DFT results

Q: What does DFT (PBEsol) give for phosphorus-substituted GaN in the wurtzite structure at an anion-site concentration of 2.08% (Ga48PN47 cell at zero stress, uniform ferroelectric switching through the h-BN-like structure) (remark: the same calculation in r2SCAN+rVV10 missed its lab check; real films switch at far lower fields)?
A: The intrinsic coercive field from the maximum slope of the switching path, forward is 37.8 MV/cm and the intrinsic coercive field from the maximum slope of the switching path, backward is 37.8 MV/cm.

Task: estimate the r2SCAN+rVV10 result for HfO2:Nd (Pca2₁, 6.25% cation-site substitution, 1.56% of O sites vacant for charge balance) ((111) thin film, in-plane biaxial strain +2%, one Hf30Nd2O63 quasirandom supercell, homogeneous ferroelectric switching with the path passing through the tetragonal polymorph) (remark: this method missed its lab check; the tetragonal structure is no minimum here, so the path may pass by others; real films switch at far lower fields).
Answer: intrinsic coercive field from the maximum slope of the switching path, forward 10.4 MV/cm and intrinsic coercive field from the maximum slope of the switching path, backward 9.0 MV/cm

Q: What does DFT (PBEsol) give for ZrO2, polar orthorhombic phase (Pca21) ((101)-oriented layer strained biaxially by +3%, whole-crystal polarization flip by way of the tetragonal polymorph) (remark: the same calculation in r2SCAN+rVV10 missed its lab check; the tetragonal structure is distorted; real films switch at far lower fields)?
A: The intrinsic coercive field from the maximum slope of the switching path, forward is 6.0 MV/cm and the intrinsic coercive field from the maximum slope of the switching path, backward is 8.4 MV/cm.

Task: estimate the DFT (LDA) result for w-AlN with 6.25% Hf and 2.08% compensating vacancies on the cation sublattice ((0001) layer under equibiaxial strain of -2%, one Al44Hf3N48 special quasi-random cell, domain-wall-free polarity inversion through the h-BN-like layered structure) (remark: the same calculation in r2SCAN+rVV10 missed its lab check; real films switch at far lower fields).
Answer: intrinsic coercive field from the maximum slope of the switching path, forward 37.6 MV/cm and intrinsic coercive field from the maximum slope of the switching path, backward 37.6 MV/cm

Q: What does DFT (r2SCAN) give for wurtzite GaN with Zn on 16.7% of the cation sites and Zr on 16.7% of the cation sites ((0001) film at 0% biaxial strain, one quasi-random Ga32Zn8Zr8N48 cell, uniform polarization reversal through the layered hexagonal structure) (remark: the same calculation in r2SCAN+rVV10 missed its lab check; real films switch at far lower fields)?
A: The intrinsic coercive field from the maximum slope of the switching path, forward is 30.2 MV/cm and the intrinsic coercive field from the maximum slope of the switching path, backward is 30.4 MV/cm.

Q: What does r2SCAN+rVV10 give for w-AlN with 25% of the cation sites occupied by Mg and 25% by Hf (dopants filling adjacent c-planes in sequence) (Al24Mg12Hf12N48 cell at zero stress, uniform ferroelectric switching through the h-BN-like structure) (remark: this method missed its lab check; real films switch at far lower fields)?
A: The intrinsic coercive field from the maximum slope of the switching path, forward is 11.6 MV/cm and the intrinsic coercive field from the maximum slope of the switching path, backward is 11.6 MV/cm.

Q: What does r2SCAN+rVV10 give for wurtzite Zn0.67Mg0.33O with Hf on 4.17% of the cation sites and compensating vacancies on 4.17% of the cation sites (stress-free, one quasi-random Zn28Mg16Hf2O48 cell, uniform polarization reversal through the layered hexagonal structure) (remark: this method missed its lab check; real films switch at far lower fields)?
A: The intrinsic coercive field from the maximum slope of the switching path, forward is 4.4 MV/cm and the intrinsic coercive field from the maximum slope of the switching path, backward is 5.3 MV/cm.

Task: estimate the DFT (PBEsol) result for Hf0.25Zr0.75O2:Sr (Pca2₁, 6.25% cation-site substitution, 3.12% of O sites vacant for charge balance) (zero stress, single Zr23Hf7Sr2O62 SQS, homogeneous polarization switching via Pbcm, O ions crossing the cation planes) (remark: the same calculation in r2SCAN+rVV10 missed its lab check; real films switch at far lower fields).
Answer: intrinsic coercive field from the maximum slope of the switching path, forward 16.5 MV/cm and intrinsic coercive field from the maximum slope of the switching path, backward 16.5 MV/cm

Q: What does DFT (PBEsol) give for polar orthorhombic (Pca21) Hf0.5Zr0.5O2 with Lu on 6.25% of the cation sites and compensating vacancies on 1.56% of the O sites ((001) film at -2% biaxial strain, one quasi-random Hf15Zr15Lu2O63 cell, uniform polarization reversal through the tetragonal structure) (remark: the same calculation in r2SCAN+rVV10 missed its lab check; real films switch at far lower fields)?
A: The intrinsic coercive field from the maximum slope of the switching path, forward is 10.2 MV/cm and the intrinsic coercive field from the maximum slope of the switching path, backward is 8.5 MV/cm.

Q: What does DFT (PBEsol) give for oxygen-deficient ferroelectric o-phase HfO2 (Pca2_1), uncompensated, O-site vacancy fraction 3.12% ((001) film, biaxial strain of -2%, Hf32O62 cell, uniform switching where the spacer layers take over the polar role and vice versa) (remark: the same calculation in r2SCAN+rVV10 missed its lab check; real films switch at far lower fields)?
A: The intrinsic coercive field from the maximum slope of the switching path, forward is 19.0 MV/cm and the intrinsic coercive field from the maximum slope of the switching path, backward is 15.8 MV/cm.

Q: What does DFT (PBEsol) give for ZrO2:Ga (Pca2₁, 6.25% cation-site substitution, 1.56% of O sites vacant for charge balance) (+1% biaxially strained (001) film, disorder represented by a single Zr30Ga2O63 SQS, concerted polarization flip via Pbcm as the oxygens pass between cations from one side of their plane to the other) (remark: the same calculation in r2SCAN+rVV10 missed its lab check; real films switch at far lower fields)?
A: The intrinsic coercive field from the maximum slope of the switching path, forward is 15.6 MV/cm and the intrinsic coercive field from the maximum slope of the switching path, backward is 13.6 MV/cm.

Task: estimate the DFT (r2SCAN) result for polar orthorhombic (Pca21) HfO2 with N on 3.12% of the anion sites and compensating vacancies on 1.56% of the O sites ((111) film, 0% biaxial strain, Hf32O61N2 supercell, uniform polarization reversal via the tetragonal phase) (remark: the same calculation in r2SCAN+rVV10 missed its lab check; real films switch at far lower fields).
Answer: intrinsic coercive field from the maximum slope of the switching path, forward 17.0 MV/cm and intrinsic coercive field from the maximum slope of the switching path, backward 14.2 MV/cm

Q: What does r2SCAN+rVV10 give for N,F-codoped polar orthorhombic HfO2 (Pca2_1) with N on 3.12% and F on 3.12% of the anion sites (Hf32O60N2F2 simulation cell under stress-free conditions, homogeneous 180° switching with the roles of the ferroelectric and spacer layers reversed) (remark: this method missed its lab check; another path to the same state is lower; real films switch at far lower fields)?
A: The intrinsic coercive field from the maximum slope of the switching path, forward is 17.7 MV/cm and the intrinsic coercive field from the maximum slope of the switching path, backward is 10.7 MV/cm.

Task: estimate the DFT (r2SCAN) result for polar orthorhombic (Pca21) ZrO2 with Y on 6.25% of the cation sites and Mo on 3.12% of the cation sites (stress-free, one quasi-random Zr29Y2MoO64 cell, uniform polarization reversal with the polar and spacer layers swapping roles) (remark: the same calculation in r2SCAN+rVV10 missed its lab check; real films switch at far lower fields).
Answer: intrinsic coercive field from the maximum slope of the switching path, forward 6.9 MV/cm and intrinsic coercive field from the maximum slope of the switching path, backward 7.1 MV/cm

Task: estimate the DFT (PBEsol) result for polar orthorhombic (Pca21) HfO2 with In on 6.25% of the cation sites and compensating vacancies on 1.56% of the O sites ((001) film at 0% biaxial strain, one quasi-random Hf30In2O63 cell, uniform polarization reversal with the polar and spacer layers swapping roles) (remark: the same calculation in r2SCAN+rVV10 missed its lab check; real films switch at far lower fields).
Answer: intrinsic coercive field from the maximum slope of the switching path, forward 15.4 MV/cm and intrinsic coercive field from the maximum slope of the switching path, backward 14.0 MV/cm

Q: What does DFT (PBEsol) give for wurtzite AlN with B on 4.17% of the cation sites and La on 4.17% of the cation sites (stress-free, one quasi-random Al44B2La2N48 cell, uniform polarization reversal through the layered hexagonal structure) (remark: the same calculation in r2SCAN+rVV10 missed its lab check; real films switch at far lower fields)?
A: The intrinsic coercive field from the maximum slope of the switching path, forward is 31.0 MV/cm and the intrinsic coercive field from the maximum slope of the switching path, backward is 33.0 MV/cm.

Q: What does DFT (PBEsol) give for polar orthorhombic ZrO2 (space group Pca2_1) with 3.12% of the cations replaced by Mg and 3.12% by Mo (zero stress, single Zr30MgMoO64 SQS, homogeneous polarization switching via Pbcm, O ions crossing the cation planes) (remark: the same calculation in r2SCAN+rVV10 missed its lab check; real films switch at far lower fields)?
A: The intrinsic coercive field from the maximum slope of the switching path, forward is 14.3 MV/cm and the intrinsic coercive field from the maximum slope of the switching path, backward is 14.3 MV/cm.

Q: What does r2SCAN+rVV10 give for Al0.67Sc0.33N (wurtzite), Zn content 4.17% and Si content 4.17% of cation sites (unstressed, one Al28Sc16Si2Zn2N48 SQS, uniform polarity inversion across the flat-layer hexagonal state) (remark: this method missed its lab check; real films switch at far lower fields)?
A: The intrinsic coercive field from the maximum slope of the switching path, forward is 12.1 MV/cm and the intrinsic coercive field from the maximum slope of the switching path, backward is 12.1 MV/cm.

Q: What does r2SCAN+rVV10 give for wurtzite GaN with Zn on 8.33% of the cation sites and Ti on 8.33% of the cation sites ((0001) film at -2% biaxial strain, one quasi-random Ga40Zn4Ti4N48 cell, uniform polarization reversal through the layered hexagonal structure) (remark: this method missed its lab check; real films switch at far lower fields)?
A: The intrinsic coercive field from the maximum slope of the switching path, forward is 45.7 MV/cm and the intrinsic coercive field from the maximum slope of the switching path, backward is 44.7 MV/cm.

Q: What does DFT (r2SCAN) give for HfO2:Y (Pca2₁, 12.5% cation-site substitution, 3.12% of O sites vacant for charge balance) ((111) thin film, in-plane biaxial strain 0%, one Hf28Y4O62 quasirandom supercell, homogeneous ferroelectric switching with the path passing through the tetragonal polymorph) (remark: the same calculation in r2SCAN+rVV10 missed its lab check; the tetragonal structure is distorted; real films switch at far lower fields)?
A: The intrinsic coercive field from the maximum slope of the switching path, forward is 15.8 MV/cm and the intrinsic coercive field from the maximum slope of the switching path, backward is 7.7 MV/cm.

Task: estimate the DFT (r2SCAN) result for oxygen-deficient ferroelectric o-phase ZrO2 (Pca2_1), uncompensated, O-site vacancy fraction 3.12% ((111) film, 0% biaxial strain, Zr32O62 supercell, uniform polarization reversal via the tetragonal phase) (remark: the same calculation in r2SCAN+rVV10 missed its lab check; real films switch at far lower fields).
Answer: intrinsic coercive field from the maximum slope of the switching path, forward 10.8 MV/cm and intrinsic coercive field from the maximum slope of the switching path, backward 10.9 MV/cm

Q: What does DFT (PBEsol) give for AlN (wurtzite), Be content 16.7% and Si content 16.7% of cation sites (unstressed, one Al32Be8Si8N48 SQS, uniform polarity inversion across the flat-layer hexagonal state) (remark: the same calculation in r2SCAN+rVV10 missed its lab check; real films switch at far lower fields)?
A: The intrinsic coercive field from the maximum slope of the switching path, forward is 31.3 MV/cm and the intrinsic coercive field from the maximum slope of the switching path, backward is 31.6 MV/cm.

Task: estimate the DFT (PBEsol) result for HfO2:Y (Pca2₁, 6.25% cation-site substitution, 1.56% of O sites vacant for charge balance) (biaxially strained (-1%) (111) film, single Hf30Y2O63 SQS, coherent polarization reversal by exchange of the polar and nonpolar spacer layers) (remark: the same calculation in r2SCAN+rVV10 missed its lab check; real films switch at far lower fields).
Answer: intrinsic coercive field from the maximum slope of the switching path, forward 14.0 MV/cm and intrinsic coercive field from the maximum slope of the switching path, backward 10.7 MV/cm

Task: estimate the DFT (r2SCAN) result for Fe-doped wurtzite AlN with Fe on 16.7% of cation sites (unstressed, one Al40Fe8N48 SQS, uniform polarity inversion across the flat-layer hexagonal state) (remark: the same calculation in r2SCAN+rVV10 missed its lab check; an electronic state is unsure; real films switch at far lower fields).
Answer: intrinsic coercive field from the maximum slope of the switching path, forward 30.2 MV/cm and intrinsic coercive field from the maximum slope of the switching path, backward 30.0 MV/cm